At the r2SCAN level, a cadmium interstitial (Cdᵢ) in Ti₂AlN [P6₃/mmc] (remark: not checked against measurements; it pushes an atom of Al off its site) shows an E_sol(Cd) vs. bulk Cd of 3.07 eV. According to RPBE on r²SCAN geometries, a beryllium-on-niobium substitution (Be_Nb) in niobium disilicide [P6₂22] (remark: not checked against measurements) has a Be impurity formation energy, referenced to bulk Be and bulk Nb of 3.59 eV. According to optB86b-vdW on r²SCAN geometries, a scandium-on-molybdenum substitution (Sc_Mo) in dimolybdenum carbide [Pbcn] (rich limits set by the pure elements or spontaneous vacancies, ignoring other compounds) (remark: not checked against measurements) has a defect formation energy of dissolved Sc, Mo-rich chemical potentials, bulk Sc reference of -0.95 eV and a defect formation energy of dissolved Sc, C-rich chemical potentials, bulk Sc reference of -1.23 eV. At the r2SCAN level, F at a vacancy trap on the N sublattice of Nb₄N₃ [I4/mmm] (the lowest of the inequivalent N sites, F next to 6 Nb, including the vacancy's formation, F taken from HF with release of H2, removed N referred to the pure element) (remark: not checked against measurements) shows a solution energy without ZPE correction of 3.18 eV and a heat of solution with zero-point correction of 3.11 eV. According to r2SCAN, a rhodium-on-titanium substitution (Rh_Ti) in titanium disilicide [Cmcm] (rich limits set by the pure elements or spontaneous vacancies, ignoring other compounds) (remark: not checked against measurements) has a defect formation energy of dissolved Rh, Ti-rich chemical potentials, bulk Rh reference of 1.65 eV and a defect formation energy of dissolved Rh, Si-rich chemical potentials, bulk Rh reference of 0.24 eV. According to RPBE on r²SCAN geometries, a rhodium-on-zirconium substitution (Rh_Zr) in zirconium diboride [P6/mmm] (rich limits set by the pure elements or spontaneous vacancies, ignoring other compounds) (remark: not checked against measurements; may not be converged with the cell's size) has a defect formation energy of dissolved Rh, Zr-rich chemical potentials, bulk Rh reference of 4.44 eV and a defect formation energy of dissolved Rh, B-rich chemical potentials, bulk Rh reference of 1.46 eV. According to RPBE on r²SCAN geometries, a rhodium-on-silicon substitution (Rh_Si) in zirconium disilicide [Cmcm] (the lowest of the inequivalent sites) (remark: not checked against measurements) has a Rh impurity formation energy, referenced to bulk Rh and bulk Si of -0.45 eV. According to PBEsol on r²SCAN geometries, a gallium-on-hafnium substitution (Ga_Hf) in hafnium carbide [Fm-3m] (rich limits set by the pure elements or spontaneous vacancies, ignoring other compounds) (remark: not checked against measurements) has a defect formation energy of dissolved Ga, Hf-rich chemical potentials, bulk Ga reference of 5.14 eV and a defect formation energy of dissolved Ga, C-rich chemical potentials, bulk Ga reference of 3.93 eV. According to optB86b-vdW on r²SCAN geometries, a platinum interstitial (Ptᵢ) in dinickel silicide [Pnma] (remark: not checked against measurements; it pushes an atom of Ni off its site) has an E_sol(Pt) vs. bulk Pt of 2.88 eV. At the optB86b-vdW on r²SCAN geometries level, an osmium-on-nitrogen substitution (Os_N) in Ta₄N₅ [I4/m] (the lowest of the inequivalent sites) (remark: not checked against measurements) shows an E_sol(Os) vs. bulk Os and N₂ of 5.24 eV. According to PBEsol on rescaled r²SCAN geometries, C trapped at a vacancy of Si in NiSi [Pnma] (C next to 5 Ni, including the vacancy's formation, C taken from CH4 with release of H2, removed Si referred to the pure element) (remark: not checked against measurements) has a solution energy without ZPE correction of 4.82 eV and a heat of solution with the ZPE correction calculated in r2SCAN of 4.24 eV. At the optB86b-vdW on r²SCAN geometries level, a silver-on-boron substitution (Ag_B) in hafnium diboride [P6/mmm] (rich limits set by the pure elements or spontaneous vacancies, ignoring other compounds) (remark: not checked against measurements; may not be converged with the cell's size) shows a defect formation energy of dissolved Ag, Hf-rich chemical potentials, bulk Ag reference of 4.32 eV and a defect formation energy of dissolved Ag, B-rich chemical potentials, bulk Ag reference of 5.88 eV. According to r²SCAN+rVV10 on rescaled r²SCAN geometries, B at a vacancy trap on the Ta sublattice of tantalum nitride [P-62m] (the lowest of the inequivalent Ta sites, B next to 2 N, including the vacancy's formation, B taken from B2H6 with release of H2, removed Ta referred to the pure element) (remark: not checked against measurements) has a solution energy without ZPE correction of 4.36 eV and a heat of solution with the ZPE correction calculated in r2SCAN of 4.02 eV. At the RPBE on r²SCAN geometries level, a beryllium-on-titanium substitution (Be_Ti) in RuTi [Pm-3m] (remark: not checked against measurements; may not be converged with the cell's size) shows a Be impurity formation energy, referenced to bulk Be and bulk Ti of 0.88 eV. According to r2SCAN, interstitial Nb in Ti2AlC [P63/mmc] (remark: not checked against measurements; it pushes an atom of Ti off its site) has an E_sol(Nb) vs. bulk Nb of 2.19 eV. According to PBEsol on r²SCAN geometries, a silver-on-silicon substitution (Ag_Si) in titanium silicon carbide [P6₃/mmc] (remark: not checked against measurements) has an Ag impurity formation energy, referenced to bulk Ag and bulk Si of 1.76 eV. According to PBEsol on r²SCAN geometries, a nickel-on-silicon substitution (Ni_Si) in titanium monosilicide [Pnma] (rich limits set by the pure elements or spontaneous vacancies, ignoring other compounds) (remark: not checked against measurements) has a defect formation energy of dissolved Ni, Ti-rich chemical potentials, bulk Ni reference of -0.73 eV and a defect formation energy of dissolved Ni, Si-rich chemical potentials, bulk Ni reference of 0.98 eV. At the PBEsol on r²SCAN geometries level, a single interstitial Ir atom in a-Zn₂SiO₄ (charge 0, mean over cells' lowest sites) (remark: not checked against measurements; a learned potential made the glass; charge or spin leaves the guest in some cells; this method may prefer other sites) shows a solution energy with bulk iridium as the reference state of 3.16 eV and a solution energy relative to a free Ir atom of -5.22 eV. At the r²SCAN on r²SCAN+rVV10 geometries level, one triplet O2 molecule in amorphous silicon nitride with excess silicon and 13 at.% incorporated H (SiN:H, simulated as Si₅₂N₅₆H₁₆) (at one cell's lowest site, centred 2.36 Å from the nearest atom of the undisturbed glass, closest contact O to H 2.46 Å) (remark: not checked against measurements; the glass is a bond-switching model; the search can miss sites where the gas takes an electron or reacts) shows a dissolution energy (referenced to the free gas, negative if favorable) of 0.00 eV. At the PBEsol on r²SCAN geometries level, atomic Ni incorporated interstitially in a-C:H ([H] = 36 at.%) (charge +2, Fermi level at mid-gap, mean over cells' lowest sites) (remark: not checked against measurements; the glass is a bond-switching model; charge or spin leaves the guest in some cells; an electronic state is unsure) shows a solution energy with bulk nickel as the reference state of 4.43 eV and a solution energy relative to a free Ni atom of -1.03 eV. At the HSE06 on r²SCAN geometries level, a single interstitial W atom in a-Al₃O₃N (charge 0, mean over cells' lowest sites) (remark: not checked against measurements; a learned potential made the glass) shows a solution energy relative to a free W atom of -1.94 eV. At the PBEsol on r²SCAN geometries level, a single interstitial Zr atom in a-W₅₀Si₂₀N₃₀ (relaxed from the largest voids, mean over sites) (remark: not checked against measurements; a learned potential made the glass; the glass settled further at some sites) shows a solution energy with bulk zirconium as the reference state of -1.42 eV. At the RPBE on r²SCAN geometries level, Re on Mo's site in MoN [Pnma] (remark: not checked against measurements; the perfect host can distort, which makes this less sure) shows a Re impurity formation energy, referenced to bulk Re and bulk Mo of 1.33 eV. At the optB86b-vdW on r²SCAN geometries level, an indium-on-aluminum substitution (In_Al) in purple plague [Fm-3m] (rich limits set by the pure elements or spontaneous vacancies, ignoring other compounds) (remark: not checked against measurements) shows a defect formation energy of dissolved In, Au-rich chemical potentials, bulk In reference of 0.05 eV and a defect formation energy of dissolved In, Al-rich chemical potentials, bulk In reference of 0.71 eV.